{"formula": "Mg solute at the Σ19(331)[1-10] STGB in fcc Al", "case": "substitutional solute on the Al site, 5.75 atoms nm⁻²", "xc": "LAK + Landauer transport", "remark": "the same calculation in r2SCAN missed its lab check on pure metals' clean boundaries; may not be converged", "solute-induced increase in specific grain boundary resistance [fΩ m²]": 0.122, "area-normalized resistance [fΩ m²]": 0.504, "average electron reflection coefficient [%]": 40.4, "Landauer conductance divided by cross-sectional area [×10¹⁵ S/m²]": 0.8005}
{"formula": "interstitial O at the metastable form of the coincidence interface of NiAl(110) with N-terminated wurtzite AlN(000-1)", "case": "most stable interstitial site that displaces no host atom, one solute atom per 0.93 nm², matched at 8:11 surface cells, rotated by 12.4°, AlN strained by 3.7% and -2.7%", "xc": "DFT (r2SCAN)", "remark": "not checked against measurements; an idealized interface, with no sites tried inside the AlN; the clean interface may be only metastable; it's nearly two separate defects in one place", "segregation energy relative to an interstitial site in bulk NiAl (negative = favourable) [eV]": -2.72}
{"formula": "low-density amorphous InGaZnO4 (5.53 g/cm³)", "case": "In atom (bonded to 4 O; to 5 O without the defect; 2.79 Å from the defect) at an O vacancy holding two H (charge 0; as two H on metals; the missing O was bonded to 3 In and 1 Ga; nearest metals Ga at 1.9 Å, In at 2.3 Å, In at 2.4 Å, In at 2.8 Å and Zn at 3.3 Å)", "xc": "LAK on r2SCAN geometries", "remark": "such values missed their lab check, which had only other elements; a learned potential made the glass; includes a lasting rearrangement of the glass", "C_Q(¹¹⁵In) [MHz]": -215}
{"formula": "ordered Sc0.125Al0.875N", "sg": "Cm", "case": "Ar in an interstitial position, ordered compound, μi set to the pure elements", "xc": "hybrid DFT (HSE06)", "remark": "a lower state may be missing; the guest may have taken a host atom's site; not checked against measurements", "defect formation energy of the +3 charge state for EF at the valence band edge [eV]": 4.09, "defect formation energy of the +2 charge state for EF at the valence band edge [eV]": 5.34}
{"formula": "amorphous Ga-Zn-O with Ga:Zn = 1:2", "case": "O atom (bonded to 4 Zn; 2.61 Å from the defect) at an O vacancy holding two H (charge +2; as one H on metal and a hydroxyl; the missing O was bonded to 4 Zn; nearest metals Zn at 1.8 Å, Zn at 1.9 Å, Zn at 2.1 Å, Zn at 2.4 Å and Zn at 3.4 Å)", "xc": "LAK on r2SCAN geometries", "remark": "such values missed their lab check; a learned potential made the glass", "nuclear quadrupole coupling constant C_Q of ¹⁷O [MHz]": -2.97}
{"formula": "3-layer MoS2 with AbA BcB AbA stacking", "case": "site letters run upward through the stack, cations lowercase and anions uppercase", "xc": "rev-vdW-DF2", "remark": "not checked against measurements; this method probably binds layers somewhat too strongly", "interlayer binding energy per interface [meV/Å^2]": 22.62}
{"formula": "cleavage of adsorbed Si2H6 to adsorbed SiH3SiH2 plus adsorbed H on Ru/Si-terminated CsCl-type RuSi(110) precovered to 3.1 PF3 per nm²", "case": "in-plane cell area 0.97 nm²", "xc": "harmonic transition-state theory on r2SCAN+rVV10//rev-vdW-DF2", "remark": "the same calculation in rev-vdW-DF2 missed its lab check on clean surfaces' barriers; an adsorbate has partly split; it may split as it lands", "log10 kf(200 °C) in s⁻¹": 3.6, "log10 kf(300 °C) in s⁻¹": 5.2, "log10 kf(400 °C) in s⁻¹": 6.4}
{"formula": "hydroxylated β-Ga2O3(010), with 5.8 terminal OH and 5.8 bridging OH per nm²", "case": "reaction O-H* + SiCl4 → O-SiCl3* + HCl (first ligand exchange), 1.37 nm² cell", "xc": "rev-vdW-DF2//r2SCAN+rVV10", "remark": "not checked against measurements", "reaction energy after byproduct desorption, relative to the separated reactants [eV]": -0.59, "reaction energy at the best site found, after byproduct desorption and relative to the separated reactants [eV]": -0.66, "energy of the adsorbed products relative to the separated reactants, prior to desorption [eV]": -0.97, "energy required to desorb the gaseous product [eV]": 0.39}
{"formula": "monoclinic hafnium oxide", "case": "In-Y pair (In_{Hf}–Y_{Hf}), charge -1, spin 1/2, about C1 symmetry, nucleus: O with 4 Hf at 2.14 to 2.26 Å, 2.69 Å from the atom with the most spin", "xc": "r2SCAN on HSE06 geometries", "remark": "this charge is never the stable one", "¹⁷O nuclear quadrupole coupling e²Qq/h [MHz]": 0.71, "site spin magnetisation (Voronoi-cell integration) [electrons]": 0.030}
{"formula": "t-phase HfO2 (P42/nmc) anion-doped with Se on 3.12% of the anion sublattice", "case": "no external stress, supercell composition Hf32O62Se2", "xc": "DFT (PBEsol)", "remark": "not checked against measurements; the tetragonal cell is distorted, and is tetragonal only on average", "average high-frequency dielectric constant ε∞": 5.34}
{"formula": "Hf(HCl)(NH)Cl* on Hf/N-terminated HfN(100)", "xc": "rev-vdW-DF2", "Hf-N bond length of the adsorbed species [Å]": 1.99, "N-H bond length of the adsorbed species [Å]": 1.02}
{"formula": "Mo(110)/w-Al0.67Sc0.33N(0001)/Mo(110) capacitor in short circuit", "case": "8 cation planes thick, ordered alloy with zigzag chains of the rarer cation, bcc Mo strained to fit the film, single domain, with Si in place of all the outermost cations at its top interface, polarized toward the top interface, at the interface that the polarization points toward", "xc": "r2SCAN+rVV10", "remark": "not checked against measurements; the film reconstructed here", "interfacial Si–Mo contact density (Si in the film, Mo in the electrode) [per nm²]": 26.5, "shortest Si(film)–Mo(electrode) distance [Å]": 2.45, "average Si(film)–Mo(electrode) contact distance [Å]": 2.70, "interfacial N–Mo contact density (N in the film, Mo in the electrode) [per nm²]": 1.2, "shortest N(film)–Mo(electrode) distance [Å]": 2.62, "average N(film)–Mo(electrode) contact distance [Å]": 2.62}
{"formula": "Sn(NMe2)4 adsorbed on Ge(100)-(2×1), with one OH and one H on each dimer, and every OH on the same side of the row", "case": "molecularly adsorbed at 0.78 per nm²", "xc": "r2SCAN+rVV10", "remark": "at best metastable, as a reacted form is lower in r2SCAN+rVV10", "deformation energy of the substrate [eV]": 0.22, "molecular deformation energy on adsorption [eV]": 0.28, "interaction energy of the deformed adsorbate and surface [eV]": -1.64, "nonlocal dispersion contribution to the adsorption energy [eV]": -0.64}
{"formula": "single N atom on free-standing single-layer 1H-WS2 with a monovacancy in the upper S plane", "case": "where it lands from below", "xc": "rev-vdW-DF2 on r2SCAN+rVV10 geometries", "net magnetic moment [Bohr magnetons]": 1}
{"formula": "amorphous In-Ga-O with In:Ga = 1:2", "case": "O atom (neighbours Ga at 1.85 Å (which has 4 O), Ga at 1.87 Å (4 O), In at 2.28 Å (6 O); 2.34 Å from the defect) at an O vacancy holding one H (charge +1; as H on metal; the missing O was bonded to 1 In and 2 Ga; nearest metals Ga at 1.9 Å, In at 2.3 Å, Ga at 2.5 Å, Ga at 2.8 Å and Ga at 3.5 Å)", "xc": "LAK on r2SCAN geometries", "remark": "such values missed their lab check; a learned potential made the glass", "nuclear quadrupole coupling constant C_Q of ¹⁷O [MHz]": 5.19, "electric-field-gradient (EFG) asymmetry η": 0.78}
{"formula": "TiN/o-Hf0.5Zr0.5O2/TiN stack in short circuit ((001)-oriented Pca2_1 film, Ti-terminated (111) electrodes)", "case": "8 cation planes thick, ordered alloy, rock-salt TiN strained to fit the film, abrupt single-domain model, polarization counted from cubic fluorite, with Mo in place of the metal of the electrode's first plane at its top interface, polarized away from the top interface, planes counted from the interface that the polarization points away from", "xc": "r2SCAN+rVV10", "remark": "not checked against measurements; the film became distorted at an interface", "local density of states at the Fermi energy in cation plane 7 [per eV per cation]": 0.049, "local density of states at the Fermi energy in cation plane 8 [per eV per cation]": 0.31}